| Crystal | Space group | Theory | ε_∞ (r2SCAN) |
|---|---|---|---|
| orthorhombic AgAuSe | Cmcm | DFT-r2SCAN | 9.00 |
| orthorhombic Ca2PbO4 | Pbam | DFT-r2SCAN | 4.28 |
| tetragonal Rb2SeCl4 | I4/mmm | DFT-r2SCAN | 2.80 |
| HgAu4Ge2S7 | Cc | DFT-r2SCAN | 7.78 |
| triclinic ordered Ga1.75Al0.25O3 | P-1 | DFT-r2SCAN | 3.66 |
| SrSn2O3 | Pcca | DFT-r2SCAN | 3.91 |
| tetragonal ordered CuIn0.5Al0.5Te2 | I-4 | DFT-r2SCAN | 9.87 |
| monoclinic In6S7 | P2_1/m | DFT-r2SCAN | 8.76 |
| wurtzite-stannite Cu2CdGeS4 | - | DFT-r2SCAN | 7.82 |
| ilmenite-type CuVO3 | R-3 | DFT-r2SCAN | 17.57 |
| hexagonal InAlO3 | P6_3/mmc | DFT-r2SCAN | 3.63 |
| monoclinic P2Te4O13 | P2_1/c | DFT-r2SCAN | 4.08 |